Calculated properties

- InBiTe2 (R3m), (11-20) surface, 6.6 Å film: DFT (r2SCAN) ionization potential (IP) 4.6 eV